Computed values

## Zn2GeO4 (space group P4122)
r2SCAN results
mean phonon frequency ⟨ω⟩ for Zn atoms: 188 cm^-1
mean phonon frequency ⟨ω⟩ for Ge atoms: 281 cm^-1
mean phonon frequency ⟨ω⟩ for O atoms: 479 cm^-1

## Zr4Zn2O (space group C2/m, monoclinic)
r2SCAN results
mean phonon frequency ⟨ω⟩ for Zr atoms: 154 cm^-1
mean phonon frequency ⟨ω⟩ for Zn atoms: 155 cm^-1
mean phonon frequency ⟨ω⟩ for O atoms: 387 cm^-1

## Ba4Bi2O (space group I4mm, tetragonal)
r²SCAN+rVV10 results
mean phonon frequency ⟨ω⟩ for Ba atoms: 77 cm^-1
mean phonon frequency ⟨ω⟩ for Bi atoms: 63 cm^-1
mean phonon frequency ⟨ω⟩ for O atoms: 246 cm^-1

## A-site-ordered perovskite SrCu3Ru4O12
r2SCAN results
mean phonon frequency ⟨ω⟩ for Sr atoms: 154 cm^-1
mean phonon frequency ⟨ω⟩ for Cu atoms: 233 cm^-1
mean phonon frequency ⟨ω⟩ for Ru atoms: 239 cm^-1
mean phonon frequency ⟨ω⟩ for O atoms: 436 cm^-1

## Sc3Ni2Si3 (space group Cmcm, orthorhombic)
r2SCAN results
mean phonon frequency ⟨ω⟩ for Sc atoms: 209 cm^-1
mean phonon frequency ⟨ω⟩ for Ni atoms: 178 cm^-1
mean phonon frequency ⟨ω⟩ for Si atoms: 298 cm^-1

## Si2Se (space group Cmcm, orthorhombic)
r²SCAN+rVV10 results
average phonon wavenumber: 274 cm^-1
Debye temp. (from avg. phonon frequency): 526 K
maximum phonon gap width Δω_max: 0 cm^-1
ZPE: 51.0 meV per atom
isochoric specific heat capacity (298 K): 0.465 J g⁻¹ K⁻¹

## Fe7Pt (space group Im-3m, cubic)
r2SCAN results
mean phonon frequency ⟨ω⟩ for Fe atoms: 218 cm^-1
mean phonon frequency ⟨ω⟩ for Pt atoms: 140 cm^-1

## SrAgNiF6 (space group P21/c, monoclinic)
r²SCAN+U results
mean phonon frequency ⟨ω⟩ for Ag atoms: 134 cm^-1
mean phonon frequency ⟨ω⟩ for Sr atoms: 136 cm^-1
mean phonon frequency ⟨ω⟩ for Ni atoms: 237 cm^-1
mean phonon frequency ⟨ω⟩ for F atoms: 265 cm^-1

## Cu2CdSnTe2S2 (space group Fmm2, orthorhombic)
r²SCAN+rVV10 results
average phonon wavenumber: 146 cm^-1
Debye temp. (from avg. phonon frequency): 281 K
maximum phonon gap width Δω_max: 34 cm^-1
ZPE: 27.2 meV per atom
isochoric specific heat capacity (298 K): 0.279 J g⁻¹ K⁻¹

## NaFePO4 (space group Pnma)
r²SCAN+U results
mean phonon frequency ⟨ω⟩ for Na atoms: 220 cm^-1
mean phonon frequency ⟨ω⟩ for Fe atoms: 192 cm^-1
mean phonon frequency ⟨ω⟩ for P atoms: 638 cm^-1
mean phonon frequency ⟨ω⟩ for O atoms: 503 cm^-1

## Pd13Te3 (space group Fd-3m, cubic)
r2SCAN results
mean phonon frequency ⟨ω⟩ for Pd atoms: 113 cm^-1
mean phonon frequency ⟨ω⟩ for Te atoms: 118 cm^-1

## CH10AlFN2O6P2 (space group Cmcm)
r²SCAN+rVV10 results
mean phonon frequency ⟨ω⟩ for N atoms: 624 cm^-1
mean phonon frequency ⟨ω⟩ for H atoms: 1710 cm^-1
mean phonon frequency ⟨ω⟩ for Al atoms: 425 cm^-1
mean phonon frequency ⟨ω⟩ for C atoms: 783 cm^-1
mean phonon frequency ⟨ω⟩ for P atoms: 620 cm^-1
mean phonon frequency ⟨ω⟩ for O atoms: 516 cm^-1

## MgMn2O4 (space group Imma)
r²SCAN+U results
mean phonon frequency ⟨ω⟩ for Mg atoms: 352 cm^-1
mean phonon frequency ⟨ω⟩ for Mn atoms: 273 cm^-1
mean phonon frequency ⟨ω⟩ for O atoms: 458 cm^-1

## beta-MgMoO4
r2SCAN results
mean phonon frequency ⟨ω⟩ for Mg atoms: 308 cm^-1
mean phonon frequency ⟨ω⟩ for Mo atoms: 300 cm^-1
mean phonon frequency ⟨ω⟩ for O atoms: 447 cm^-1

## RhAsO4 (space group I41md, tetragonal)
r2SCAN results
average phonon wavenumber: 424 cm^-1
Debye temp. (from avg. phonon frequency): 814 K
maximum phonon gap width Δω_max: 67 cm^-1
ZPE: 78.9 meV per atom
isochoric specific heat capacity (298 K): 0.434 J g⁻¹ K⁻¹

## Ca5In2P6 (space group Pbam, orthorhombic)
r2SCAN results
mean phonon frequency ⟨ω⟩ for Ca atoms: 168 cm^-1
mean phonon frequency ⟨ω⟩ for In atoms: 123 cm^-1
mean phonon frequency ⟨ω⟩ for P atoms: 236 cm^-1

## Fe5Al8 (space group I-43m)
r2SCAN results
mean phonon frequency ⟨ω⟩ for Fe atoms: 194 cm^-1
mean phonon frequency ⟨ω⟩ for Al atoms: 288 cm^-1

## chalcopyrite In0.5Ga0.5Sb
r²SCAN+rVV10 results
average phonon wavenumber: 132 cm^-1
Debye temp. (from avg. phonon frequency): 253 K
maximum phonon gap width Δω_max: 18 cm^-1
ZPE: 24.6 meV per atom
isochoric specific heat capacity (298 K): 0.224 J g⁻¹ K⁻¹

## LiLa4NiO8 (space group Cmmm, orthorhombic)
r²SCAN+U results
mean phonon frequency ⟨ω⟩ for Li atoms: 423 cm^-1
mean phonon frequency ⟨ω⟩ for La atoms: 135 cm^-1
mean phonon frequency ⟨ω⟩ for Ni atoms: 321 cm^-1
mean phonon frequency ⟨ω⟩ for O atoms: 358 cm^-1

## florenskyite (TiFeP)
r2SCAN results
mean phonon frequency ⟨ω⟩ for Ti atoms: 239 cm^-1
mean phonon frequency ⟨ω⟩ for Fe atoms: 216 cm^-1
mean phonon frequency ⟨ω⟩ for P atoms: 339 cm^-1

## Sc4GeSe3 (space group I4/mmm)
r2SCAN results
mean phonon frequency ⟨ω⟩ for Sc atoms: 184 cm^-1
mean phonon frequency ⟨ω⟩ for Ge atoms: 179 cm^-1
mean phonon frequency ⟨ω⟩ for Se atoms: 155 cm^-1

## LaNi2P2 (space group I4/mmm)
r2SCAN results
mean phonon frequency ⟨ω⟩ for La atoms: 110 cm^-1
mean phonon frequency ⟨ω⟩ for Ni atoms: 160 cm^-1
mean phonon frequency ⟨ω⟩ for P atoms: 268 cm^-1

## PdGeS (space group Pca21, orthorhombic)
r2SCAN results
mean phonon frequency ⟨ω⟩ for Pd atoms: 169 cm^-1
mean phonon frequency ⟨ω⟩ for Ge atoms: 187 cm^-1
mean phonon frequency ⟨ω⟩ for S atoms: 284 cm^-1

## BaRh2Ge4S6 (space group Pbca)
r2SCAN results
mean phonon frequency ⟨ω⟩ for Ba atoms: 79 cm^-1
mean phonon frequency ⟨ω⟩ for Rh atoms: 199 cm^-1
mean phonon frequency ⟨ω⟩ for Ge atoms: 194 cm^-1
mean phonon frequency ⟨ω⟩ for S atoms: 258 cm^-1